Computed values

r²SCAN+SOC run on scheelite-type SrMoO4 (I41/a) finished: magnitude of the valence-band spin splitting = 0.00 meV, coefficient α of the SOC-induced valence-band spin splitting = 0.00 eV Å, conduction band spin-splitting energy = 0.00 meV, spin-splitting coefficient α for conduction electrons = 0.00 eV Å
r²SCAN+SOC run on C8H6ClNO4 (P-1) finished: magnitude of the valence-band spin splitting = 0.00 meV, coefficient α of the SOC-induced valence-band spin splitting = 0.00 eV Å, conduction band spin-splitting energy = 0.00 meV, spin-splitting coefficient α for conduction electrons = 0.00 eV Å
r²SCAN+SOC run on cubic Ba2PdZrO6 (barium palladium zirconium oxide) (Fm-3m) finished: magnitude of the valence-band spin splitting = 0.00 meV, coefficient α of the SOC-induced valence-band spin splitting = 0.00 eV Å, conduction band spin-splitting energy = 0.00 meV, spin-splitting coefficient α for conduction electrons = 0.00 eV Å
r²SCAN+SOC run on tetragonal Au1 O2 Rb5 Te1 (P4/mmm) finished: magnitude of the valence-band spin splitting = 0.00 meV, coefficient α of the SOC-induced valence-band spin splitting = 0.00 eV Å, conduction band spin-splitting energy = 0.00 meV, spin-splitting coefficient α for conduction electrons = 0.00 eV Å